DFT results

## Nd4GeTe3 [I4/mmm], (100) surface
r²SCAN results
γ$_{surf}$: 0.49 J m⁻²

## W$_{2}$Ta$_{5}$ [R-3m]
r²SCAN results
photon-energy span of the hyperbolic band: 0.00 eV
metric chroma (C*): 1
CIELAB lightness: 75.7
CIE a*: 0.00
CIE b*: 0.0
minimum plasma energy over polarizations: 5.93 eV

## Rh$_{2}$Hf [Cmmm]
r²SCAN results
phonon-limited resistivity along the most conductive direction at 300 K: 11.28 uOhm cm

## VMnBiO$_{5}$ [P-1]
r²SCAN+U results
bulk modulus: 54 GPa

## ZrPtGe [Pnma], (112) surface
r²SCAN results
work function φ: 4.41 eV

## CdBaAsF [P4/nmm]
HSE results
magnetic moment: 0.00 μB per atom

## Y$_{2}$Si [Cmcm]
r²SCAN, harmonic results
r2SCAN wavenumber of the lowest Γ-point optical phonon (negative when imaginary): 77 cm⁻¹
highest optical phonon frequency at the Gamma point calculated with r2SCAN without LO/TO splitting: 307 cm⁻¹
lowest wavenumber of the cell-doubling phonons calculated with r2SCAN (negative if imaginary): 27 cm⁻¹
r²SCAN minimum phonon frequency (negative if imaginary, otherwise set to 0): 0 cm⁻¹
maximum phonon wavenumber at the r2SCAN level: 321 cm⁻¹
average phonon frequency (r2SCAN): 160 cm⁻¹

## Cd2MoO4(SeO3) [P21]
r²SCAN results
κ$_{L}$ along the highest-κ direction at 300 K (r2SCAN, BTE): 1.00 W/m-K

## PbSrO$_{2}$ [C2/c], (11-1) surface
r²SCAN results
γ$_{surf}$: 0.37 J m⁻²

## Zr$_{3}$GeO [Cmcm]
phonons alone in r²SCAN, at 300 K results
mean free path of conduction electrons at 300 K with the r2SCAN meta-GGA: 6.9 nm

## VTiC$_{2}$ [C2/m]
r²SCAN results
cell volume per atom: 9.5 A^3/atom

## C14 Laves phase Re$_{2}$Y
r²SCAN results
magnetic moment: 0.00 μB per atom

## Al$_{3}$Ca$_{2}$Ge [Cm]
r²SCAN+rVV10 results
calculated band-gap energy: 0.00 eV

## Ba5Co5O14 [P-3m1]
r²SCAN results
formation enthalpy: -2.07 eV/atom

## Hf$_{2}$CBi [R-3m]
r²SCAN results
modulus of elasticity in shear: 41 GPa
elastic modulus: 111 GPa

## Mg3TeO6 [R-3]
r²SCAN with the gap of HSE06, with independent particles results
imaginary refractive index k of the film at 365 nm: 0.00
film n at 365 nm: 1.80

## Zn2InSbO6 [R3]
HSE results
calculated min. direct gap: 3.15 eV
calculated fundamental gap including spin–orbit effects: 3.14 eV
mass density: 6.80 g/cm³
E$_{compound}$ − E$_{competing}$ phases: 23 meV per atom

## orthorhombic Cr$_{2}$B
r²SCAN results
magnetic moment: 0.00 μB per atom

## Pb$_{3}$CaSe$_{4}$ [Cmmm]
r²SCAN+rVV10 results
magnetic moment: 0.00 μB per atom

## Ho2O2(CN2) [P-3m1]
HSE results
remark: 4f levels left out
calculated min. direct gap: 5.20 eV

## CaV2O6 [C2/m]
r²SCAN results
mass density: 3.57 g/cm³
E$_{compound}$ − E$_{competing}$ phases: 7 meV per atom
energy of cohesion: 5.97 eV/atom

## Rh$_{2}$YSi [P6$_{3}$/mmc]
GGA-PBEsol results
cell volume per atom: 16.2 A^3/atom

## MnMgGe [P4/nmm]
r²SCAN+DMFT at 600 K with a fixed double counting results
T$_{vis}$ of a 10 nm metal film from DMFT: 28 %
PM-phase bandgap E$_{g}$ in the DMFT calculation of optical spectra: 0.0 eV
DMFT optical conductivity integrated up to 0.5 eV, normalized to the band-structure value: 87 %
DMFT-calculated linear absorption coefficient for 5000 nm light: 16.9 per μm
DMFT-calculated reflectivity R at λ = 5000 nm: 74 %
solar-weighted absorptance of a smooth, flat surface from dynamical mean-field theory: 49.5 %

## Sc2NiIn8 [P4/mmm]
r²SCAN results
cell volume per atom: 21.7 A^3/atom

## VHfO$_{4}$ [P2/c], temperature: 300, grain: 50
r²SCAN+U results
r2SCAN+U BTE 4ph share of heat-carrying phonon scattering at T = 300 K: 3.9 %
phonon mean free path at 50% cumulative lattice thermal conductivity at 300 K (BTE, r2SCAN+U): 40.1 nm
fraction of bulk lattice thermal conductivity retained at a grain size of 50 nm (300 K, r2SCAN+U): 55.3 %

## VIn$_{3}$O$_{6}$ [Ia-3], temperature: 300
r²SCAN+U results
remark: without scattering by spins
largest eigenvalue of κ$_{lat}$ (r2SCAN+U, phonon BTE, T = 300 K): 1.92 W/m-K
average κ$_{L}$ at 300 K without isotope scattering (r2SCAN+U, phonon BTE): 1.93 W/m-K
lattice thermal conductivity along the a axis at 300 K from the Boltzmann transport equation with r2SCAN+U: 1.92 W/m-K
κ$_{lat}$,b (300 K, BTE, r²SCAN+U): 1.92 W/m-K
κ$_{L}$ along c at 300 K (r2SCAN+U, phonon BTE): 1.92 W/m-K

## Y$_{3}$Gd$_{5}$O$_{12}$ [I2$_{1}$2$_{1}$2$_{1}$], (111) surface
r²SCAN results
γ$_{surf}$: 1.03 J m⁻²

## Sc$_{3}$Te$_{3}$Se [I4$_{1}$32]
r²SCAN+rVV10 results
formation enthalpy: -1.55 eV/atom

## Ru$_{3}$NdB$_{2}$ [P6/mmm]
r²SCAN results
relative spread of the superconducting gap over the Fermi surface (r2SCAN, with any SOC correction): 100 %
London magnetic penetration depth of the defect-free crystal (r2SCAN plus any SOC correction): 55 nm
ξ$_{clean}$ (r²SCAN, incl. spin-orbit coupling correction, if any): 131 nm
λ⟨ω²⟩ (r2SCAN, with any SOC correction): 375 meV²
logarithmically averaged phonon energy ħω_log: 14.5 meV

## Pm4HgS2 [R-3m]
r²SCAN+rVV10 results
remark: 4f moments left out; the magnetic order is undecided
magnetic moment: 0.08 μB per atom

## BeGeSbP [Cc], (110) surface
r²SCAN results
remark: may be polar
γ$_{surf}$: 0.89 J m⁻²

## ε-V$_{4}$Ag$_{2}$O$_{11}$ [C2/m]
r²SCAN+D4 results
magnetic moment: 0.00 μB per atom